monoclinic hafnium oxide (space group P21/c), Y–Al defect pair (Y_Hf–Al_Hf), charge -1, spin 1/2, about C1 symmetry, nucleus: Hf with 7 O at 2.02 to 2.31 Å, 2.14 Å from the atom with the most spin | PBEsol on HSE06 geometries (remark: this charge is never the stable one) | site spin magnetisation (Voronoi-cell integration) -0.011 electrons